{"compound": "amorphous In-Zn oxide (In:Zn = 1:3)", "system": "O atom (bonded to 4 Zn; 2.85 Å from the defect) at interstitial H (charge +1; as a hydroxyl; nearest metals Zn at 2.3 Å, In at 2.5 Å, In at 2.5 Å, In at 2.7 Å and In at 2.8 Å)", "method": "HSE06 on r2SCAN geometries", "remark": "such values missed their lab check; a learned potential made the glass", "¹⁷O quadrupolar coupling constant C_Q [MHz]": -1.56}
{"compound": "rutile TiO₂", "system": "Co-for-Ti substitution, charge +2, spin 3/2, about Cs symmetry, nucleus: O with 3 Ti at 1.93 to 2.01 Å, 2.78 Å from the atom with the most spin", "method": "r2SCAN on HSE06 geometries", "remark": "a lower, rearranged state exists", "C_Q(¹⁷O) [MHz]": 1.46, "atomic spin population (Voronoi partitioning) [electrons]": 0.048}
{"compound": "N1 V1", "space_group": "P-6m2", "system": "vacancy-mediated K diffusion, occupying the V lattice site, associated with a missing V atom", "method": "r²SCAN", "remark": "not checked against measurements; a structure wasn't relaxed in its final electronic state; activation energies built on it missed their lab check", "migration energy in the (001) plane [eV]": 2.82, "E_m (3D), upper bound [eV]": 3.07, "highest saddle-point energy for solute jumps, relative to the most stable solute–vacancy pair [eV]": 0.44}
{"compound": "amorphous In-Ga oxide (In:Ga = 1:2)", "system": "O atom (neighbours Ga at 1.84 Å (which has 4 O), Ga at 1.87 Å (4 O), Ga at 1.88 Å (4 O)), defect-free, quenched sample 1, 1 eV broadening, energy scale calibrated to ZnO's measured peak", "method": "r2SCAN with a full core hole", "remark": "such values missed their lab check; a learned potential made the glass", "O K-edge absorption threshold (taken at a cross-section of 0.25 Mb) [eV]": 533.23, "O K-edge XAS centroid (528–548 eV) [eV]": 539.08, "E_peak (O K-edge XAS, peak 1 of 3) [eV]": 535.0, "energy of the 2nd of 3 peaks in the O K-edge XANES [eV]": 537.3, "O K-edge XAS peak energy E_peak (3rd of 3) [eV]": 544.2}
{"compound": "glassy InGaZnO₄", "system": "O atom (bonded to 2 Ga and 1 Zn; to 1 In, 1 Ga and 1 Zn without the defect; 2.12 Å from the defect) at an O vacancy holding one H (charge -1; as H on metal; the missing O was bonded to 1 In, 2 Ga and 1 Zn; nearest metals Zn at 1.9 Å, Ga at 1.9 Å, In at 2.5 Å, Ga at 2.9 Å and Ga at 3.1 Å)", "method": "HSE06 on r2SCAN geometries", "remark": "such values missed their lab check; a learned potential made the glass; it may ionize in a larger cell; metals trap two of the electrons, and in HSE06 such forms are almost never as stable as charge +1; includes a lasting rearrangement of the glass", "¹⁷O quadrupolar coupling constant C_Q [MHz]": 5.04}
{"compound": "amorphous Ga-Zn oxide (Ga:Zn = 1:2)", "system": "Zn atom (with a share of the trapped electrons; neighbours O at 1.93, 2.02 and 2.17 Å; nearest metal Zn at 2.43 Å; 1.61 Å from the defect) at an O vacancy with one H 2.6 Å away (charge -1; as H on metal; the missing O was bonded to 4 Zn; the metals nearest to the vacant site are Zn at 1.5 Å, Zn at 1.6 Å, Zn at 1.8 Å, Zn at 2.1 Å and Zn at 3.5 Å)", "method": "LAK on r2SCAN geometries", "remark": "such values missed their lab check; a learned potential made the glass; metals trap two of the electrons, and in HSE06 such forms are almost never as stable as charge +1", "⁶⁷Zn C_Q [MHz]": 28.7, "η (EFG)": 0.54}
{"compound": "Ru substituting for Ni at the (011) twin boundary in MnP-type NiSi", "system": "substituting for Ni 3.1 Å from the boundary plane, one solute atom per 0.66 nm²", "method": "r²SCAN", "remark": "not checked against measurements", "segregation energy relative to a substitutional site in bulk NiSi (negative = favorable segregation) [eV]": 0.02}
{"compound": "Si-Br bond cleavage in SiH₂(SiH₃)-Br (cluster model of halogen-etched Si) by aqueous HF₂⁻", "system": "3 added explicit waters, c(etchant) = 1 mol/L, along the associative path", "method": "ωB97M-V/SMD//B3LYP-D4", "remark": "this method missed its lab check; the change with temperature is unreliable; rough, as its top isn't a saddle", "free energy of activation ΔG_act (80 °C, max. rise from reactants or any prior minimum) [kJ mol⁻¹]": 34.4, "decadic logarithm of the Eyring–Polanyi rate per bond in s⁻¹ at 80 °C with etchant at 1 mol dm⁻³": 7.8}
{"compound": "surface reaction CHC(O)CHCO* + O* ⟶ CC(O)CHCO* + OH* on the Rh(100) slab", "method": "r2SCAN+rVV10//rev-vdW-DF2", "remark": "the same calculation in rev-vdW-DF2 missed its lab check", "activation energy relative to the separately adsorbed reactants [eV]": 1.06}
{"compound": "hydroxylated hexagonal La₂O₃(0001) with a surface OH concentration of 10.0 × 10¹⁴ cm⁻²", "system": "O atom (bonded to C, and to La of the surface; accepting an H bond from O) of intact adsorbed HCOOH, adsorbed at an areal density of 0.83/nm²", "method": "PBEsol ΔSCF on r2SCAN+rVV10 geometries", "remark": "its lab check passed, but had no case like this; one of several forms of this termination; the surface is metastable, as it has a lower form; at best metastable, as a reacted form is lower; a bond of the surface opens; a little less sure, as it converged slowly", "BE(O 1s) relative to E_vac of the surface prior to adsorption (single-line experimental calibration) [eV]": 534.54}
{"compound": "reaction Ru(cymene)(chd)* → Ru(chd)* + cymene* on Ru(10-15) precovered with 5.9 O per nm²", "system": "1.69 nm² cell, chd: 1,3-cyclohexadiene, cymene: p-cymene", "method": "rev-vdW-DF2", "remark": "this method missed its lab check on clean surfaces' barriers; the barrier may be far too high, as the path may not begin at the reactant's lowest pose; the layer rearranges into a higher form than its reference, and a lower one may exist; the search may have missed a lower arrangement of the layer; the path may rise further; only an estimate, as no saddle converged", "E_a,app (from the gas-phase reactant) [eV]": -2.53}
{"compound": "a-InGaZnO (In:Ga:Zn = 2:3:1)", "system": "O atom (bonded to 1 In and 2 Ga; 3.38 Å from the defect) at interstitial H (charge -1; as a hydroxyl; nearest metals Ga at 2.3 Å, In at 2.7 Å, In at 2.8 Å, In at 3.1 Å and Ga at 3.2 Å)", "method": "LAK on r2SCAN geometries", "remark": "such values missed their lab check; a learned potential made the glass; it may ionize in a larger cell; metals trap two of the electrons, and in HSE06 such forms are almost never as stable as charge +1", "¹⁷O quadrupolar coupling constant C_Q [MHz]": 3.76}
{"compound": "a-InGaZnO (In:Ga:Zn = 2:1:2)", "system": "O atom (bonded to 2 In and 1 Zn; 2.97 Å from the defect) at an O vacancy holding one H (charge +1; as H on metal; the missing O was bonded to 2 In and 1 Zn; nearest metals In at 2.0 Å, Zn at 2.1 Å, In at 2.1 Å, Zn at 2.9 Å and Ga at 3.6 Å)", "method": "HSE06 on r2SCAN geometries", "remark": "such values missed their lab check; a learned potential made the glass", "¹⁷O quadrupolar coupling constant C_Q [MHz]": 5.38}
{"compound": "the gas-phase dissociative electron attachment e⁻ + NbF5(NCMe) → NbF4(NCMe)⁻ (rearranged) + F", "system": "NCMe: acetonitrile", "method": "r2SCAN-D4//ωB97X-D3(BJ)", "remark": "not checked against measurements", "thermochemical threshold at 0 K [eV]": 3.16}
{"compound": "Zn/Zr co-substituted AlN in the layered hexagonal phase, kept flat, with cation-site fractions of 16.7% and 16.7%, respectively", "system": "-3% biaxial strain relative to the wurtzite phase's (0001) plane, one Al₃₂Zn₈Zr₈N₄₈ SQS cell", "method": "GGA-PBEsol", "remark": "not checked against measurements", "lattice constant a [Å]": 3.128, "c-axis lattice parameter [Å]": 4.979}
{"compound": "a-InGaZnO (In:Ga:Zn = 5:1:3)", "system": "Zn atom (neighbours O at 1.88, 1.89 and 2.02 Å; nearest metal Zn at 2.97 Å; 2.39 Å from the defect) at an O vacancy (charge +2; the missing O was bonded to 2 In and 2 Zn; nearest metals Zn at 2.4 Å, In at 2.6 Å, Zn at 2.6 Å, In at 2.7 Å and In at 3.3 Å)", "method": "r²SCAN", "remark": "not checked against measurements; a learned potential made the glass; includes a lasting rearrangement of the glass; without the cell's charged background, about 0.2 eV higher per unit of positive charge; with the core hole its sign may differ", "Zn 1s BE shift (initial state only) vs. mean Zn BE of the defect-free film [eV]": 1.08, "initial-state ΔBE(Zn 1s) vs. the same atom without the defect [eV]": 0.93}
{"compound": "a-InGaZnO (In:Ga:Zn = 2:1:3)", "system": "Zn atom (bonded to 4 O at 1.90 to 2.06 Å) (the higher in coupling of 2 such), pristine structure from quench run 5", "method": "HSE06 on r2SCAN geometries", "remark": "such values missed their lab check; a learned potential made the glass", "⁶⁷Zn C_Q [MHz]": 31.0}
{"compound": "monolayer of SnS₂ atop a polar Al₂Se₃ monolayer isostructural with α-In₂Se₃", "system": "1×1 on 1×1 unit cells, mismatch taken up by the polar layer, its dipole directed away from SnS₂, which is on the side with sixfold coordination", "method": "optB86b-vdW", "remark": "not checked against measurements", "electric potential of the vacuum above relative to the vacuum below [V]": -1.913}
{"compound": "adsorbate-free Ta(110)", "system": "surface Ta atom (bonded to 10 Ta, and to Cl of the adsorbate; level with the adsorbate-free surface's top heavy atom; one of 4 alike) beside reacted SiH2Cl2 (split into SiH (on Ta), H (on Ta) and 2 × Cl (on Ta)), adsorbed at an areal density of 0.81/nm²", "method": "PBEsol ΔSCF on r2SCAN+rVV10 geometries", "remark": "its lab check passed, but had no case like this; other products may be lower", "Ta 4f7/2 BE (vs. E_F, one-point calibration to experiment) [eV]": 22.00, "Ta 4f7/2 BE shift from the substrate signal [eV]": 0.44}
{"compound": "hydroxylated wurtzite ZnO(0001), with 5.6 bridging OH per nm²", "system": "surface Zn atom (bonded to 4 O; 1.3 Å below the adsorbate-free surface's top heavy atom) beside the adsorbed product of the step OH* + HCOOH → O2CH* + H2O, coverage 0.92 per nm²", "method": "HSE06 ΔSCF on r2SCAN+rVV10 geometries", "remark": "the slab has an unscreened polarization field; the slab's own field lowers the top's lines by roughly 0.2 eV against the substrate's; the product may have lower forms", "Zn 2p3/2 BE shift from the substrate signal [eV]": 0.77}
{"compound": "aqueous [ReO₃(C₄H₅O₆)(H₂O)] complex", "system": "distorted octahedral, singlet, ligand bound by 1 alcohol O and 1 carboxyl O, protonated at alcohol O and carboxyl O ×2; ligand, in any protonation state: L-tartrate", "method": "ωB97M-V/SMD//B3LYP-D4 with no outer waters", "bond order (Wiberg) of Re with the ligand's alcohol O": 0.53, "Re–O(carboxyl) Wiberg bond index": 0.20, "lowest Wiberg bond index (WBI) among the rhenium–oxo bonds": 1.49, "maximum rhenium–oxo bond order (Wiberg)": 1.57, "Re–OH2 Wiberg bond index": 0.21}
{"compound": "ZrO2", "space_group": "Pca21", "system": "polar orthorhombic structure, axes b < c < a, in shear on (001) along [010], other stresses relaxed", "method": "r²SCAN", "remark": "this method missed its lab check; the crystal gives way abruptly", "τ_ideal (true shear stress, first peak) [GPa]": 7.40}
{"compound": "the reaction MoO2F2* → MoOF2* + O* on Mo(110) precovered with 3.6 C2H5 per nm²", "system": "1.12 nm² cell", "method": "RPBE//rev-vdW-DF2", "remark": "the layer rearranges into a higher form than its reference, and a lower one may exist", "activation energy from the adsorbed reactant [eV]": 0.20, "E_a,app (from the gas-phase reactant) [eV]": -1.84}
{"compound": "bare (001) surface of β-Mo₂N", "system": "etch step CF4(g) → CF3 (on 3 Mo) + F (on 1 Mo) (CF4 breaking its C-F bond), 1.44 nm² slab cell", "method": "r2SCAN+rVV10", "remark": "its electronic state is in doubt; r2SCAN+rVV10's magnetism here may be an artefact; the surface is metastable, as it has a lower form", "F-C separation at the saddle point (bond broken in the reaction) [Å]": 1.82, "lower bound on ν‡, the imaginary frequency at the saddle point [cm^-1]": 489}
{"compound": "ZrSi₂ by thermal ALD from Zr(N(CH₃)₂)4 (first pulse) and SiH₃Cl (second pulse) on the Si-terminated ZrSi₂(021) surface (axes c < a < b)", "system": "doses: 10 Pa for 2 s then 100 Pa for 10 s, with 5 s purges", "method": "a mean-field microkinetic model on optB88-vdW//rev-vdW-DF2 (worse than guessing on published processes)", "remark": "this model missed its lab check; growth from the precursor alone may be false; the model has no sink for the precursor's carbon, so any that stays limits growth; saturation is unsure, as dense layers rebuild the surface; no growth of ZrSi2, with solid C favoured; that may be false, as this functional puts deposition too far uphill", "net number of Si atoms deposited per unit area per cycle at 100 °C [atoms/nm²]": 0.00, "net number of Zr atoms deposited per unit area per cycle at 100 °C [atoms/nm²]": 0.00}
{"compound": "glassy Ga₂O₃", "system": "Ga atom (bonded to 5 O at 1.88 to 2.01 Å), pristine structure from quench run 6", "method": "HSE06 on r2SCAN geometries", "remark": "such values missed their lab check; a learned potential made the glass", "C_Q (e²qQ/h) of ⁷¹Ga [MHz]": 4.5}
{"compound": "Mg1 O1", "system": "Fe interstitial, net charge: +3, number of unpaired electrons: 5", "method": "HSE06 (partly with r2SCAN force constants) + T-matrix", "remark": "not checked against measurements; the defect's scattering is probably a little low; a charged defect's resonance can depend on the cell's size; leaves out scattering by the defect's spin or reorientation", "first (lowest) phonon-scattering resonance frequency, from phase shifts, whether sharp or broad [THz]": 2.9}
{"compound": "amorphous oxide of Ga and Zn in the atomic ratio 5:1", "system": "O atom (bonded to 2 Ga and 2 Zn; 3.68 Å from the defect) at interstitial H (charge -1; as a hydroxyl; nearest metals Ga at 2.3 Å, Ga at 2.6 Å, Ga at 2.7 Å, Zn at 3.0 Å and Ga at 3.2 Å)", "method": "r²SCAN", "remark": "such values missed their lab check; a learned potential made the glass; metals trap two of the electrons; includes a lasting rearrangement of the glass", "¹⁷O quadrupolar coupling constant C_Q [MHz]": -3.14, "η (EFG)": 0.60}
{"compound": "Ga1 P1", "system": "defect pair of a H interstitial and an O-for-P substitution, charge +2, Cs symmetry, local vibrational mode: the 3rd highest of 4, a bend or wag of H across its bond to O", "method": "r²SCAN", "H→D isotope shift of the defect's harmonic vibrational frequency [cm^-1]": -142.7, "H/D wavenumber ratio in the harmonic approximation on deuteration of the defect": 1.311, "harmonic ¹⁶O → ¹⁸O isotope shift for the defect O atom [cm^-1]": -4.2}
{"compound": "4H-SiC", "space_group": "P6₃mc", "system": "defect pair of a Cl-for-C substitution and an As-for-Si substitution, 4H, q = -1, point group C1 (approximately Cs)", "method": "HSE06 at r2SCAN's lattice", "d_min(Cl–Si) at the defect [Å]": 2.125}
{"compound": "aqueous-phase attack of the OH⁻ ion that cleaves the Si–N bond of Si(OH)₃-NHSiH₃ (a cluster representing silicon nitride)", "system": "no further explicit waters, etchant at 1 mol/L, associative path", "method": "LC-ωPBE-D3(BJ)/SMD//B3LYP-D4", "remark": "this method missed its lab check; with so few waters the barrier may be far off; ωB97M-V's Si-N barriers are far below those from measured etch rates", "free energy of activation ΔG_act (25 °C, max. rise from reactants or any prior minimum) [kJ mol⁻¹]": 78.4, "decadic logarithm of the Eyring–Polanyi rate per bond in s⁻¹ at 25 °C with etchant at 1 mol dm⁻³": -0.9}
{"compound": "gaseous NiI", "system": "name: nickel monoiodide", "method": "binary-encounter-Bethe (BEB) theory on G0W0 levels//ωB97X-D3(BJ)", "remark": "not checked against measurements", "total ionization cross section at an incident electron energy of 10 eV [Å²]": 0.376, "total ionization cross section at an incident electron energy of 12 eV [Å²]": 1.21, "total ionization cross section at an incident electron energy of 15 eV [Å²]": 2.53, "total ionization cross section at an incident electron energy of 20 eV [Å²]": 4.23, "total ionization cross section at an incident electron energy of 30 eV [Å²]": 6.52, "total ionization cross section at an incident electron energy of 50 eV [Å²]": 8.35}